Simulation summary

According to r2SCAN+U+rVV10 fit to orders, ZnFeOCl3 (space group P-4m2) (transition: Néel) has a θ$_{CW}$ (fit to energies of magnetic configurations) of -671 K, a spin-wave bandwidth (total-energy mapping method) of 57 meV and a spin-wave speed c from a spin model fitted to the energies of magnetic orderings of 21.9 km s⁻¹.

According to r2SCAN+rVV10, Rb$_2$PtBr$_4$ (space group P4/mmm) has a shear modulus of 8 GPa and a Young's modulus of 20 GPa.

According to r2SCAN+rVV10, MgBe$_2$N$_2$ (space group P$\bar{3}$m1) has a magnetic moment of 0.00 μB per atom.

According to DD-r2SCANH with spin-orbit coupling, Li$_2$SrSiS$_4$ (space group I$\bar{4}$2m) has a minimum direct energy gap less the fundamental gap with the dielectric-dependent hybrid DD-r²SCANH of 0.00 eV.

At the DFT-PBE level, TbGa (space group Cmcm) shows a ρ of 7.78 g cm⁻³, a decomposition energy (negative if stable) of -37 meV per atom and a N(E$_F$) of 0.97 per eV per atom.

At the DFT-r2SCAN level, LiMnTe2 (space group P-3m1) shows a ρ of 5.48 g cm⁻³, a cohesion energy of 3.05 eV per atom and a N(E$_F$) of 0.399 per eV per atom.

At the r2SCAN+rVV10 level, LaThTe2Cl3 (space group Cmcm) shows a magnetic moment of 0.00 μB per atom.

According to the learned potential PET-MAD, at its own relaxed structure and not DFT's, K$_2$Zr$_2$S$_5$ (space group C2/m) has a volume V after geometry optimisation with a machine-learned force field of 27.14 Å3/atom, a MLIP formation energy (MLIP-relaxed structures) of -1.764 eV per atom and an energy relative to competing phases from a machine-learning potential at its own optimized geometries of 6 meV per atom.

According to DFT-r2SCAN, WFe$_2$ Laves phase has a largest site-resolved magnetic moment of 2.66 μ_B, a magnetisation μ$_{0M}$ of 1.56 T, an abs(P(E$_F$)) of 10 % and a min(E$_{non}$-FM) − E$_{FM}$ of 43 meV per magnetic atom.

At the r2SCANh level, chalcopyrite CdSnP2 (space group I-42d) shows an atomic volume of 25.4 Å3/atom.

At the DFT-HSE06 level, HfNBr (space group P4/nmm) shows a calculated energy gap of 3.37 eV.

According to DFT-r2SCAN, YbPt$_2$Si (space group Cmcm) (no spin) has a ρ of 14.37 g cm⁻³, a cohesion energy of 5.61 eV per atom and a N(E$_F$) of 0.83 per eV per atom.

At the r2SCAN+rVV10 level, Ag2BaSiS4 (space group I-42m) shows a formation energy per atom of -1.07 eV per atom.

At the DFT-PBE level, Li2CeSi2 (space group I4/mmm) shows a magnetic moment of 0.00 μB per atom.

According to DFT-r2SCAN, TiRuAs (space group P-62m) has a formation energy per atom of -0.77 eV per atom.

According to DFT-r2SCAN, Heusler Ir$_2$MnAl (space group Fm$\bar{3}$m) has a formation energy per atom of -0.75 eV per atom.